First-principles data

* amorphous In-Ga-Zn oxide (In:Ga:Zn = 2:3:1), O atom (bonded to 3 In and 1 Zn; 3.70 Å from the defect) at an O vacancy holding one H (charge +1; as H on metal; the missing O was bonded to 3 In and 1 Ga; nearest metals In at 2.3 Å, In at 2.4 Å, Ga at 2.4 Å, In at 2.5 Å and Ga at 2.8 Å): r²SCAN (remark: not checked against measurements; a learned potential made the glass; without the cell's charged background, about 0.2 eV higher per unit of positive charge; with the core hole its sign may differ) initial-state O 1s binding-energy shift (relative to its element's mean in the defect-free film) 0.31 eV, initial-state O 1s binding-energy shift (relative to the same atom without the defect) -0.02 eV
* amorphous In-Ga-Zn oxide (In:Ga:Zn = 1:4:1), O atom (bonded to 1 In, 2 Ga and 1 Zn; 3.94 Å from the defect) at interstitial H (charge -1; as a hydroxyl; nearest metals Ga at 2.3 Å, Ga at 2.5 Å, Ga at 2.5 Å, Ga at 2.6 Å and Ga at 2.7 Å): r²SCAN (remark: not checked against measurements; a learned potential made the glass; it may ionize in a larger cell; metals trap two of the electrons, and in HSE06 such forms are almost never as stable as charge +1; without the cell's charged background, about 0.2 eV higher per unit of positive charge; with the core hole its sign may differ) initial-state O 1s binding-energy shift (relative to its element's mean in the defect-free film) 0.32 eV, initial-state O 1s binding-energy shift (relative to the same atom without the defect) 0.02 eV
* amorphous In-Ga oxide (In:Ga = 1:1), O atom (bonded to 1 In and 2 Ga; 2.60 Å from the defect) at an O vacancy (charge 0; the missing O was bonded to 3 In and 1 Ga; nearest metals Ga at 1.6 Å, In at 2.1 Å, In at 2.6 Å, In at 2.6 Å and Ga at 3.6 Å): r²SCAN (remark: not checked against measurements; a learned potential made the glass; with the core hole its sign may differ) initial-state O 1s binding-energy shift (relative to its element's mean in the defect-free film) 0.68 eV, initial-state O 1s binding-energy shift (relative to the same atom without the defect) 0.24 eV
* amorphous phase of In-Ga-Zn-O with 5:1:3 cation stoichiometry, O atom (bonded to 2 In and 2 Zn; 3.37 Å from the defect) at interstitial H (charge +1; as a hydroxyl; nearest metals Ga at 2.5 Å, In at 2.6 Å, In at 2.6 Å, In at 2.9 Å and In at 3.1 Å): r²SCAN (remark: not checked against measurements; a learned potential made the glass; without the cell's charged background, about 0.2 eV higher per unit of positive charge; with the core hole its sign may differ) initial-state O 1s binding-energy shift (relative to its element's mean in the defect-free film) 0.22 eV, initial-state O 1s binding-energy shift (relative to the same atom without the defect) 0.05 eV
* amorphous Ga2O3, O atom (neighbours Ga at 1.83 Å (which has 4 O), Ga at 1.86 Å (4 O), Ga at 1.96 Å (6 O); 3.93 Å from the defect) at an O vacancy with one H 2.4 Å away (charge -1; as H on metal; the missing O was bonded to 4 Ga; the metals nearest to the vacant site are Ga at 1.2 Å, Ga at 1.5 Å, Ga at 3.2 Å, Ga at 3.4 Å and Ga at 3.4 Å): r²SCAN (remark: not checked against measurements; a learned potential made the glass; metals trap two of the electrons; without the cell's charged background, about 0.2 eV higher per unit of positive charge; with the core hole its sign may differ) initial-state O 1s binding-energy shift (relative to its element's mean in the defect-free film) -0.63 eV, initial-state O 1s binding-energy shift (relative to the same atom without the defect) -0.69 eV
* amorphous Ga-Zn oxide (Ga:Zn = 2:1), O atom (bonded to 3 Ga; 3.74 Å from the defect) at interstitial H (charge +1; as a hydroxyl; nearest metals Ga at 2.3 Å, Ga at 2.4 Å, Ga at 2.6 Å, Zn at 2.6 Å and Zn at 3.0 Å): r²SCAN (remark: not checked against measurements; a learned potential made the glass; without the cell's charged background, about 0.2 eV higher per unit of positive charge; with the core hole its sign may differ) initial-state O 1s binding-energy shift (relative to its element's mean in the defect-free film) 0.50 eV, initial-state O 1s binding-energy shift (relative to the same atom without the defect) 0.12 eV
* amorphous gallium-zinc oxide (1:5 Ga:Zn), O atom (bonded to 1 Ga and 2 Zn; 3.53 Å from the defect) at an O vacancy holding one H (charge -1; as H on metal; the missing O was bonded to 2 Ga and 1 Zn; nearest metals Ga at 1.4 Å, Ga at 1.6 Å, Zn at 1.7 Å, Zn at 3.2 Å and Zn at 3.3 Å): r²SCAN (remark: not checked against measurements; a learned potential made the glass; it may ionize in a larger cell; metals trap two of the electrons, and in HSE06 such forms are almost never as stable as charge +1; without the cell's charged background, about 0.2 eV higher per unit of positive charge; with the core hole its sign may differ) initial-state O 1s binding-energy shift (relative to its element's mean in the defect-free film) -0.21 eV, initial-state O 1s binding-energy shift (relative to the same atom without the defect) -0.03 eV
* amorphous indium-gallium oxide (2:1 In:Ga), O atom (bonded to 4 In; 3.98 Å from the defect) at interstitial H (charge -1; as a hydroxyl; nearest metals In at 2.5 Å, In at 2.7 Å, In at 2.7 Å, In at 2.7 Å and In at 2.8 Å): r²SCAN (remark: not checked against measurements; a learned potential made the glass; metals trap two of the electrons, and in HSE06 such forms are almost never as stable as charge +1; includes a lasting rearrangement of the glass; without the cell's charged background, about 0.2 eV higher per unit of positive charge; with the core hole its sign may differ) initial-state O 1s binding-energy shift (relative to its element's mean in the defect-free film) 0.34 eV, initial-state O 1s binding-energy shift (relative to the same atom without the defect) 0.20 eV
* amorphous In-Ga-Zn oxide (In:Ga:Zn = 10:1:1), O atom (bonded to 3 In; 3.93 Å from the defect) at an O vacancy (charge 0; the missing O was bonded to 4 In; nearest metals In at 1.8 Å, In at 2.0 Å, In at 2.4 Å, In at 2.7 Å and In at 3.9 Å): r²SCAN (remark: not checked against measurements; a learned potential made the glass; with the core hole its sign may differ) initial-state O 1s binding-energy shift (relative to its element's mean in the defect-free film) -0.40 eV, initial-state O 1s binding-energy shift (relative to the same atom without the defect) -0.20 eV
* amorphous phase of In-Ga-Zn-O with 3:1:1 cation stoichiometry, O atom (bonded to 2 In and 1 Ga; 2.73 Å from the defect) at interstitial H (charge -1; as a hydroxyl; nearest metals Zn at 2.5 Å, Ga at 2.7 Å, In at 2.7 Å, Zn at 2.7 Å and In at 2.9 Å): r²SCAN (remark: not checked against measurements; a learned potential made the glass; it may ionize in a larger cell; metals trap two of the electrons, and in HSE06 such forms are almost never as stable as charge +1; without the cell's charged background, about 0.2 eV higher per unit of positive charge; with the core hole its sign may differ) initial-state O 1s binding-energy shift (relative to its element's mean in the defect-free film) 0.43 eV, initial-state O 1s binding-energy shift (relative to the same atom without the defect) 0.21 eV
* amorphous phase of In-Ga-Zn-O with 3:1:2 cation stoichiometry, O atom (of a hydroxyl; neighbours In at 2.08 Å (which has 6 O), In at 2.13 Å (6 O), Zn at 2.15 Å (5 O); H at 1.005 Å; 1.01 Å from the defect) at interstitial H (charge +1; as a hydroxyl; nearest metals In at 2.5 Å, Ga at 2.5 Å, In at 2.6 Å, In at 2.7 Å and Zn at 2.8 Å): r²SCAN (remark: not checked against measurements; a learned potential made the glass; without the cell's charged background, about 0.2 eV higher per unit of positive charge; with the core hole its sign may differ) initial-state O 1s binding-energy shift (relative to its element's mean in the defect-free film) 0.54 eV, initial-state O 1s binding-energy shift (relative to the same atom without the defect) 0.99 eV
* amorphous gallium-zinc oxide (1:2 Ga:Zn), O atom (neighbours Zn at 1.91 Å (which has 4 O), Zn at 1.93 Å (4 O), Zn at 2.02 Å (4 O), Zn at 2.03 Å (4 O)), quenched sample no. 7, free of defects: r²SCAN (remark: not checked against measurements; a learned potential made the glass) initial-state O 1s binding-energy shift (relative to its element's mean in the defect-free film) -0.43 eV
* amorphous Ga-Zn oxide (Ga:Zn = 1:1), O atom (bonded to 2 Ga and 1 Zn; 2.32 Å from the defect) at an O vacancy holding one H (charge -1; as H on metal; the missing O was bonded to 1 Ga and 3 Zn; nearest metals Zn at 1.7 Å, Ga at 1.7 Å, Zn at 1.8 Å, Zn at 2.1 Å and Zn at 3.7 Å): r²SCAN (remark: not checked against measurements; a learned potential made the glass; it may ionize in a larger cell; metals trap two of the electrons; without the cell's charged background, about 0.2 eV higher per unit of positive charge; with the core hole its sign may differ) initial-state O 1s binding-energy shift (relative to its element's mean in the defect-free film) -0.36 eV, initial-state O 1s binding-energy shift (relative to the same atom without the defect) -0.34 eV
* amorphous phase of In-Ga-Zn-O with 2:1:3 cation stoichiometry, O atom (bonded to 3 In and 1 Zn; 2.65 Å from the defect) at an O vacancy (charge 0; the missing O was bonded to 2 In and 2 Zn; nearest metals Zn at 1.4 Å, In at 1.8 Å, Zn at 1.9 Å, In at 2.5 Å and In at 3.5 Å): r²SCAN (remark: not checked against measurements; a learned potential made the glass; with the core hole its sign may differ) initial-state O 1s binding-energy shift (relative to its element's mean in the defect-free film) 0.20 eV, initial-state O 1s binding-energy shift (relative to the same atom without the defect) -0.03 eV
* amorphous phase of In-Ga-Zn-O with 1:3:6 cation stoichiometry, O atom (bonded to 1 In, 1 Ga and 1 Zn; 3.85 Å from the defect) at interstitial H (charge -1; as a hydroxyl; nearest metals Zn at 2.4 Å, Ga at 2.4 Å, Ga at 2.6 Å, Ga at 2.8 Å and Zn at 3.1 Å): r²SCAN (remark: not checked against measurements; a learned potential made the glass; metals trap two of the electrons, and in HSE06 such forms are almost never as stable as charge +1; without the cell's charged background, about 0.2 eV higher per unit of positive charge; with the core hole its sign may differ) initial-state O 1s binding-energy shift (relative to its element's mean in the defect-free film) -0.48 eV, initial-state O 1s binding-energy shift (relative to the same atom without the defect) 0.02 eV
* amorphous indium-gallium oxide (1:5 In:Ga), O atom (bonded to 1 In and 2 Ga; 3.54 Å from the defect) at interstitial H (charge +1; as a hydroxyl; nearest metals Ga at 2.4 Å, Ga at 2.6 Å, Ga at 2.9 Å, Ga at 2.9 Å and In at 3.1 Å): r²SCAN (remark: not checked against measurements; a learned potential made the glass; includes a lasting rearrangement of the glass; without the cell's charged background, about 0.2 eV higher per unit of positive charge; with the core hole its sign may differ) initial-state O 1s binding-energy shift (relative to its element's mean in the defect-free film) -0.20 eV, initial-state O 1s binding-energy shift (relative to the same atom without the defect) 0.17 eV
* amorphous phase of In-Ga-Zn-O with 1:2:1 cation stoichiometry, O atom (bonded to 1 Ga and 2 Zn; 2.68 Å from the defect) at an O vacancy holding one H (charge -1; as H on metal; the missing O was bonded to 1 In and 2 Ga; nearest metals Ga at 1.9 Å, Ga at 1.9 Å, Zn at 3.0 Å, Ga at 3.1 Å and Ga at 3.2 Å): r²SCAN (remark: not checked against measurements; a learned potential made the glass; it may ionize in a larger cell; metals trap two of the electrons, and in HSE06 such forms are almost never as stable as charge +1; includes a lasting rearrangement of the glass; without the cell's charged background, about 0.2 eV higher per unit of positive charge; with the core hole its sign may differ) initial-state O 1s binding-energy shift (relative to its element's mean in the defect-free film) -0.55 eV, initial-state O 1s binding-energy shift (relative to the same atom without the defect) -0.32 eV
* non-crystalline InGaZnO₄, O atom (bonded to 1 In, 1 Ga and 1 Zn; 3.06 Å from the defect) (the lower in shift of 2 such) at an O vacancy holding one H (charge -1; as H on metal; the missing O was bonded to 2 In and 2 Zn; nearest metals Zn at 1.8 Å, Zn at 2.0 Å, In at 2.1 Å, In at 2.6 Å and Zn at 3.8 Å): r²SCAN (remark: not checked against measurements; a learned potential made the glass; it may ionize in a larger cell; metals trap two of the electrons, and in HSE06 such forms are almost never as stable as charge +1; without the cell's charged background, about 0.2 eV higher per unit of positive charge; with the core hole its sign may differ) initial-state O 1s binding-energy shift (relative to its element's mean in the defect-free film) -0.28 eV, initial-state O 1s binding-energy shift (relative to the same atom without the defect) -0.05 eV
* amorphous In-Ga-Zn oxide (In:Ga:Zn = 4:1:1), O atom (bonded to 3 In and 1 Zn; 2.87 Å from the defect) at an O vacancy holding one H (charge +1; as H on metal; the missing O was bonded to 4 In; nearest metals In at 2.1 Å, In at 2.2 Å, In at 2.3 Å, In at 2.8 Å and In at 3.8 Å): r²SCAN (remark: not checked against measurements; a learned potential made the glass; without the cell's charged background, about 0.2 eV higher per unit of positive charge; with the core hole its sign may differ) initial-state O 1s binding-energy shift (relative to its element's mean in the defect-free film) 0.07 eV, initial-state O 1s binding-energy shift (relative to the same atom without the defect) 0.28 eV
* non-crystalline In₂O₃, O atom (bonded to 3 In; 3.07 Å from the defect) at an O vacancy (charge +2; the missing O was bonded to 3 In; nearest metals In at 2.3 Å, In at 2.4 Å, In at 3.3 Å, In at 3.4 Å and In at 4.0 Å): r²SCAN (remark: not checked against measurements; a learned potential made the glass; includes a lasting rearrangement of the glass; without the cell's charged background, about 0.2 eV higher per unit of positive charge; with the core hole its sign may differ) initial-state O 1s binding-energy shift (relative to its element's mean in the defect-free film) 0.09 eV, initial-state O 1s binding-energy shift (relative to the same atom without the defect) 0.18 eV
* amorphous phase of In-Ga-Zn-O with 3:2:1 cation stoichiometry, O atom (bonded to 2 In and 1 Ga; 3.62 Å from the defect) at an O vacancy holding two H (charge 0; as two H on metals; the missing O was bonded to 2 In, 1 Ga and 1 Zn; nearest metals Zn at 1.7 Å, Ga at 2.0 Å, In at 2.8 Å, In at 2.8 Å and In at 3.2 Å): r²SCAN (remark: not checked against measurements; a learned potential made the glass; includes a lasting rearrangement of the glass; with the core hole its sign may differ) initial-state O 1s binding-energy shift (relative to its element's mean in the defect-free film) -0.43 eV, initial-state O 1s binding-energy shift (relative to the same atom without the defect) -0.30 eV
* amorphous indium-gallium oxide (1:2 In:Ga), O atom (neighbours Ga at 1.90 Å (which has 4 O), Ga at 1.95 Å (4 O), Ga at 2.16 Å (5 O), In at 2.29 Å (6 O); 2.85 Å from the defect) at an O vacancy holding one H (charge -1; as H on metal; the missing O was bonded to 1 In and 2 Ga; nearest metals Ga at 1.5 Å, In at 1.6 Å, Ga at 2.3 Å, Ga at 3.3 Å and In at 3.4 Å): r²SCAN (remark: not checked against measurements; a learned potential made the glass; metals trap two of the electrons, and in HSE06 such forms are almost never as stable as charge +1; without the cell's charged background, about 0.2 eV higher per unit of positive charge; with the core hole its sign may differ) initial-state O 1s binding-energy shift (relative to its element's mean in the defect-free film) 0.72 eV, initial-state O 1s binding-energy shift (relative to the same atom without the defect) 0.76 eV
* amorphous indium-zinc oxide (1:3 In:Zn), O atom (bonded to 4 Zn; 3.91 Å from the defect) at interstitial H (charge +1; as a hydroxyl; nearest metals Zn at 2.3 Å, Zn at 2.4 Å, Zn at 2.5 Å, Zn at 2.8 Å and In at 3.3 Å): r²SCAN (remark: not checked against measurements; a learned potential made the glass; includes a lasting rearrangement of the glass; without the cell's charged background, about 0.2 eV higher per unit of positive charge; with the core hole its sign may differ) initial-state O 1s binding-energy shift (relative to its element's mean in the defect-free film) -0.18 eV, initial-state O 1s binding-energy shift (relative to the same atom without the defect) -0.03 eV
* amorphous phase of In-Ga-Zn-O with 1:1:4 cation stoichiometry, O atom (bonded to 1 In and 3 Zn; 3.26 Å from the defect) at an O vacancy holding one H (charge +1; as H on metal; the missing O was bonded to 1 Ga and 2 Zn; nearest metals Ga at 1.8 Å, Zn at 2.1 Å, Zn at 2.8 Å, Zn at 3.2 Å and Zn at 3.3 Å): r²SCAN (remark: not checked against measurements; a learned potential made the glass; without the cell's charged background, about 0.2 eV higher per unit of positive charge; with the core hole its sign may differ) initial-state O 1s binding-energy shift (relative to its element's mean in the defect-free film) -0.52 eV, initial-state O 1s binding-energy shift (relative to the same atom without the defect) 0.08 eV
* amorphous In-Ga-Zn oxide (In:Ga:Zn = 1:1:2), O atom (bonded to 1 In, 1 Ga and 2 Zn; 3.06 Å from the defect) at interstitial H (charge -1; as a hydroxyl; nearest metals Ga at 2.3 Å, Zn at 2.4 Å, In at 3.0 Å, Ga at 3.1 Å and In at 3.1 Å): r²SCAN (remark: not checked against measurements; a learned potential made the glass; it may ionize in a larger cell; metals trap two of the electrons, and in HSE06 such forms are almost never as stable as charge +1; without the cell's charged background, about 0.2 eV higher per unit of positive charge; with the core hole its sign may differ) initial-state O 1s binding-energy shift (relative to its element's mean in the defect-free film) 0.03 eV, initial-state O 1s binding-energy shift (relative to the same atom without the defect) -0.22 eV
* amorphous indium-zinc oxide (1:2 In:Zn), O atom (bonded to 2 In and 3 Zn; 2.90 Å from the defect) at an O vacancy (charge 0; the missing O was bonded to 1 In and 3 Zn; nearest metals Zn at 1.5 Å, Zn at 1.7 Å, Zn at 1.8 Å, In at 2.8 Å and In at 2.9 Å): r²SCAN (remark: not checked against measurements; a learned potential made the glass; with the core hole its sign may differ) initial-state O 1s binding-energy shift (relative to its element's mean in the defect-free film) -0.01 eV, initial-state O 1s binding-energy shift (relative to the same atom without the defect) 0.10 eV
* amorphous phase of In-Ga-Zn-O with 5:1:6 cation stoichiometry, O atom (bonded to 1 In and 3 Zn; 3.60 Å from the defect) at interstitial H (charge -1; as a hydroxyl; nearest metals Zn at 2.3 Å, Zn at 2.4 Å, Zn at 2.5 Å, In at 2.5 Å and Zn at 2.8 Å): r²SCAN (remark: not checked against measurements; a learned potential made the glass; it may ionize in a larger cell; metals trap two of the electrons, and in HSE06 such forms are almost never as stable as charge +1; without the cell's charged background, about 0.2 eV higher per unit of positive charge; with the core hole its sign may differ) initial-state O 1s binding-energy shift (relative to its element's mean in the defect-free film) -0.55 eV, initial-state O 1s binding-energy shift (relative to the same atom without the defect) -0.31 eV
* amorphous indium-zinc oxide (2:1 In:Zn), O atom (bonded to 2 In and 2 Zn; 3.97 Å from the defect) at interstitial H (charge +1; as a hydroxyl; nearest metals Zn at 2.4 Å, In at 2.5 Å, In at 2.6 Å, In at 2.7 Å and Zn at 2.8 Å): r²SCAN (remark: not checked against measurements; a learned potential made the glass; without the cell's charged background, about 0.2 eV higher per unit of positive charge; with the core hole its sign may differ) initial-state O 1s binding-energy shift (relative to its element's mean in the defect-free film) -0.18 eV, initial-state O 1s binding-energy shift (relative to the same atom without the defect) 0.06 eV
* amorphous phase of In-Ga-Zn-O with 2:1:2 cation stoichiometry, O atom (bonded to 1 In and 2 Zn; 2.89 Å from the defect) at an O vacancy holding one H (charge +1; as H on metal; the missing O was bonded to 2 In and 1 Zn; nearest metals In at 2.1 Å, Zn at 2.5 Å, Zn at 2.6 Å, In at 2.7 Å and Zn at 3.2 Å): r²SCAN (remark: not checked against measurements; a learned potential made the glass; without the cell's charged background, about 0.2 eV higher per unit of positive charge; with the core hole its sign may differ) initial-state O 1s binding-energy shift (relative to its element's mean in the defect-free film) 0.34 eV, initial-state O 1s binding-energy shift (relative to the same atom without the defect) 0.10 eV
* amorphous indium-gallium oxide (3:1 In:Ga), O atom (bonded to 4 In; 3.57 Å from the defect) at interstitial H (charge -1; as a hydroxyl; nearest metals In at 2.4 Å, In at 2.6 Å, In at 2.8 Å, In at 2.8 Å and In at 3.5 Å): r²SCAN (remark: not checked against measurements; a learned potential made the glass; it may ionize in a larger cell; metals trap two of the electrons, and in HSE06 such forms are almost never as stable as charge +1; includes a lasting rearrangement of the glass; without the cell's charged background, about 0.2 eV higher per unit of positive charge; with the core hole its sign may differ) initial-state O 1s binding-energy shift (relative to its element's mean in the defect-free film) 0.21 eV, initial-state O 1s binding-energy shift (relative to the same atom without the defect) -0.06 eV
* amorphous In-Ga-Zn oxide (In:Ga:Zn = 1:3:2), O atom (bonded to 2 In and 2 Ga; 3.40 Å from the defect) at interstitial H (charge +1; as a hydroxyl; nearest metals Zn at 2.5 Å, Zn at 2.5 Å, In at 2.6 Å, In at 2.7 Å and In at 2.8 Å): r²SCAN (remark: not checked against measurements; a learned potential made the glass; without the cell's charged background, about 0.2 eV higher per unit of positive charge; with the core hole its sign may differ) initial-state O 1s binding-energy shift (relative to its element's mean in the defect-free film) 0.67 eV, initial-state O 1s binding-energy shift (relative to the same atom without the defect) 0.10 eV